DFT results

According to RPBE + dilute-defect thermodynamics, La_i in tetragonal lanthanum disilicide (I41/amd, no. 141) (most stable open-site configuration found, dumbbells excluded) (remark: not checked against measurements) has an apparent activation energy of defect formation at 300 °C in the perfectly stoichiometric compound of 7.37 eV, an apparent defect formation energy at 300 °C, 0.2 at.% excess La of 5.93 eV and an apparent defect formation energy at 300 °C, 0.2 at.% excess Si of 8.14 eV.

According to r²SCAN + dilute-defect thermodynamics, Ti on Al's site in Al3Ti (I4/mmm) (site of multiplicity 2 and symmetry 4/mmm, D022 structure) (remark: not checked against measurements; uses lower magnetic states in which it wasn't relaxed) has an apparent activation energy of defect formation at 300 °C in the perfectly stoichiometric compound of 1.34 eV, an apparent defect formation energy at 300 °C, 0.2 at.% excess Al of 2.68 eV and an apparent defect formation energy at 300 °C, 0.2 at.% excess Ti of 0.00 eV.

According to r²SCAN + dilute-defect thermodynamics, V_Al in orthorhombic Ni5Al3 intermetallic (Cmmm, no. 65) (D_2h site of multiplicity 2, lattice parameter a smaller than b) (remark: this method missed its lab check on diffusion in compounds) has an apparent activation energy of defect formation at 300 °C in the perfectly stoichiometric compound of 1.53 eV, an apparent defect formation energy at 300 °C, 0.2 at.% excess Al of 1.80 eV and an apparent defect formation energy at 300 °C, 0.2 at.% excess Ni of 1.26 eV.

At the PBEsol + dilute-defect thermodynamics level, interstitial Al in Zr4Al3 (P6/mmm) (Al-Zr dumbbell on Zr's site, oriented about ⟨120⟩) (remark: not checked against measurements) shows an apparent activation energy of defect formation at 300 °C in the perfectly stoichiometric compound of 4.08 eV, an apparent defect formation energy at 300 °C, 0.2 at.% excess Al of 3.27 eV and an apparent defect formation energy at 300 °C, 0.2 at.% excess Zr of 4.89 eV.

At the r²SCAN + dilute-defect thermodynamics level, Pt_i in tetragonal diplatinum silicide (I4/mmm, no. 139) (most stable open-site configuration found, dumbbells excluded) (remark: not checked against measurements) shows an apparent activation energy of defect formation at 300 °C in the perfectly stoichiometric compound of 2.87 eV, an apparent defect formation energy at 300 °C, 0.2 at.% excess Pt of 2.29 eV and an apparent defect formation energy at 300 °C, 0.2 at.% excess Si of 3.83 eV.

According to PBEsol + dilute-defect thermodynamics, interstitial Al in Al6Re (Cmcm) (Al-Al dumbbell on Al's site, oriented about ⟨1-12⟩) (remark: not checked against measurements) has an apparent activation energy of defect formation at 300 °C in the perfectly stoichiometric compound of 1.35 eV, an apparent defect formation energy at 300 °C, 0.2 at.% excess Al of 1.17 eV and an apparent defect formation energy at 300 °C, 0.2 at.% excess Re of 1.61 eV.

At the r²SCAN + dilute-defect thermodynamics level, V_Pd in trigonal Pd2Al3 intermetallic (P-3m1, no. 164) (remark: this method missed its lab check on diffusion in compounds) shows an apparent activation energy of defect formation at 300 °C in the perfectly stoichiometric compound of 1.07 eV, an apparent defect formation energy at 300 °C, 0.2 at.% excess Al of 0.72 eV and an apparent defect formation energy at 300 °C, 0.2 at.% excess Pd of 1.67 eV.

At the PBEsol + dilute-defect thermodynamics level, Si_W in tetragonal pentatungsten trisilicide (I4/mcm, no. 140) (site symmetry -42m, multiplicity 4) (remark: not checked against measurements) shows an apparent activation energy of defect formation at 300 °C in the perfectly stoichiometric compound of 1.51 eV, an apparent defect formation energy at 300 °C, 0.2 at.% excess Si of 0.00 eV and an apparent defect formation energy at 300 °C, 0.2 at.% excess W of 2.09 eV.

At the r²SCAN + dilute-defect thermodynamics level, Si vacancy in TiSi2 (Fddd) (with a the shortest axis and c the longest) (remark: this method missed its lab check on diffusion in compounds) shows an apparent activation energy of defect formation at 300 °C in the perfectly stoichiometric compound of 2.46 eV, an apparent defect formation energy at 300 °C, 0.2 at.% excess Si of 3.53 eV and an apparent defect formation energy at 300 °C, 0.2 at.% excess Ti of 1.68 eV.

At the r²SCAN + dilute-defect thermodynamics level, V_Al in trigonal Pt2Al3 intermetallic (P-3m1, no. 164) (1-fold Wyckoff position with site symmetry -3m.) (remark: this method missed its lab check on diffusion in compounds) shows an apparent activation energy of defect formation at 300 °C in the perfectly stoichiometric compound of 1.72 eV, an apparent defect formation energy at 300 °C, 0.2 at.% excess Al of 2.46 eV and an apparent defect formation energy at 300 °C, 0.2 at.% excess Pt of 0.73 eV.

According to r²SCAN + dilute-defect thermodynamics, Rh on Si's site in Rh2Si (Pnma) (remark: not checked against measurements) has an apparent activation energy of defect formation at 300 °C in the perfectly stoichiometric compound of 1.42 eV, an apparent defect formation energy at 300 °C, 0.2 at.% excess Rh of 0.00 eV and an apparent defect formation energy at 300 °C, 0.2 at.% excess Si of 4.15 eV.

At the r²SCAN + dilute-defect thermodynamics level, Al_Au in monoclinic AuAl intermetallic (P21/m, no. 11) (β = 92° cell setting, Wyckoff site with 2 equivalent positions per conventional cell, site symmetry m, lowest among such forms found) (remark: not checked against measurements) shows an apparent activation energy of defect formation at 300 °C in the perfectly stoichiometric compound of 0.85 eV, an apparent defect formation energy at 300 °C, 0.2 at.% excess Al of -0.01 eV and an apparent defect formation energy at 300 °C, 0.2 at.% excess Au of 1.96 eV.

According to r²SCAN + dilute-defect thermodynamics, Zr_Si in orthorhombic zirconium disilicide (Cmcm, no. 63) (site symmetry m2m, multiplicity 4, lowest of such forms found) (remark: not checked against measurements) has an apparent activation energy of defect formation at 300 °C in the perfectly stoichiometric compound of 4.10 eV, an apparent defect formation energy at 300 °C, 0.2 at.% excess Si of 5.75 eV and an apparent defect formation energy at 300 °C, 0.2 at.% excess Zr of 0.80 eV.

At the PBEsol + dilute-defect thermodynamics level, Sc on Si's site in ScSi (Cmcm) (remark: not checked against measurements) shows an apparent activation energy of defect formation at 300 °C in the perfectly stoichiometric compound of 4.18 eV, an apparent defect formation energy at 300 °C, 0.2 at.% excess Sc of -0.04 eV and an apparent defect formation energy at 300 °C, 0.2 at.% excess Si of 6.80 eV.

According to RPBE + dilute-defect thermodynamics, Al on Mo's site in Al8Mo3 (C2/m) (site of multiplicity 2 and symmetry 2/m, cell with β = 101°) (remark: not checked against measurements) has an apparent activation energy of defect formation at 300 °C in the perfectly stoichiometric compound of 2.88 eV, an apparent defect formation energy at 300 °C, 0.2 at.% excess Al of 1.01 eV and an apparent defect formation energy at 300 °C, 0.2 at.% excess Mo of 4.48 eV.

According to r²SCAN + dilute-defect thermodynamics, Zr_i in tetragonal dizirconium silicide (I4/mcm, no. 140) (most stable open-site configuration found, dumbbells excluded) (remark: not checked against measurements; uses lower magnetic states in which it wasn't relaxed) has an apparent activation energy of defect formation at 300 °C in the perfectly stoichiometric compound of 6.29 eV, an apparent defect formation energy at 300 °C, 0.2 at.% excess Si of 7.13 eV and an apparent defect formation energy at 300 °C, 0.2 at.% excess Zr of 5.13 eV.

According to RPBE + dilute-defect thermodynamics, V_Al in cubic scandium trialuminide (Pm-3m, no. 221) (remark: the same calculation in r2SCAN missed its lab check on diffusion in compounds) has an apparent activation energy of defect formation at 300 °C in the perfectly stoichiometric compound of 1.08 eV, an apparent defect formation energy at 300 °C, 0.2 at.% excess Al of 1.45 eV and an apparent defect formation energy at 300 °C, 0.2 at.% excess Sc of 0.70 eV.

At the PBEsol + dilute-defect thermodynamics level, Ta_Si in tetragonal ditantalum silicide (I4/mcm, no. 140) (remark: not checked against measurements) shows an apparent activation energy of defect formation at 300 °C in the perfectly stoichiometric compound of 3.30 eV, an apparent defect formation energy at 300 °C, 0.2 at.% excess Si of 5.80 eV and an apparent defect formation energy at 300 °C, 0.2 at.% excess Ta of 0.00 eV.

According to RPBE + dilute-defect thermodynamics, W_Al in hexagonal Al5W intermetallic (P6322, no. 182) (lowest such form found on a site of symmetry 3.2 and multiplicity 2) (remark: not checked against measurements) has an apparent activation energy of defect formation at 300 °C in the perfectly stoichiometric compound of 1.65 eV, an apparent defect formation energy at 300 °C, 0.2 at.% excess Al of 2.94 eV and an apparent defect formation energy at 300 °C, 0.2 at.% excess W of -0.01 eV.

At the RPBE + dilute-defect thermodynamics level, V_Si in orthorhombic hafnium monosilicide (Pnma, no. 62) (remark: the same calculation in r2SCAN missed its lab check on diffusion in compounds) shows an apparent activation energy of defect formation at 300 °C in the perfectly stoichiometric compound of 2.00 eV, an apparent defect formation energy at 300 °C, 0.2 at.% excess Hf of 0.00 eV and an apparent defect formation energy at 300 °C, 0.2 at.% excess Si of 3.45 eV.

At the RPBE + dilute-defect thermodynamics level, Re_Al in tetragonal Re2Al intermetallic (I4/mmm, no. 139) (remark: not checked against measurements) shows an apparent activation energy of defect formation at 300 °C in the perfectly stoichiometric compound of 1.33 eV, an apparent defect formation energy at 300 °C, 0.2 at.% excess Al of 2.65 eV and an apparent defect formation energy at 300 °C, 0.2 at.% excess Re of 0.00 eV.

At the RPBE + dilute-defect thermodynamics level, Si_Co antisite paired with an Co interstitial in cubic cobalt monosilicide (P213, no. 198) (minimum-energy arrangement from the configurations searched) (remark: not checked against measurements) shows an apparent activation energy of defect formation at 300 °C in the perfectly stoichiometric compound of 5.82 eV, an apparent defect formation energy at 300 °C, 0.2 at.% excess Co of 6.39 eV and an apparent defect formation energy at 300 °C, 0.2 at.% excess Si of 4.68 eV.

At the RPBE + dilute-defect thermodynamics level, Si_Ni in cubic nickel disilicide (Fm-3m, no. 225) (remark: not checked against measurements; which defect holds an off-stoichiometry is unsure) shows an apparent activation energy of defect formation at 300 °C in the perfectly stoichiometric compound of 0.92 eV, an apparent defect formation energy at 300 °C, 0.2 at.% excess Ni of 1.86 eV and an apparent defect formation energy at 300 °C, 0.2 at.% excess Si of -0.13 eV.

At the PBEsol + dilute-defect thermodynamics level, Al_i in cubic Zr3Al intermetallic (Pm-3m, no. 221) (most stable open-site configuration found, dumbbells excluded) (remark: not checked against measurements) shows an apparent activation energy of defect formation at 300 °C in the perfectly stoichiometric compound of 4.03 eV, an apparent defect formation energy at 300 °C, 0.2 at.% excess Al of 3.37 eV and an apparent defect formation energy at 300 °C, 0.2 at.% excess Zr of 4.70 eV.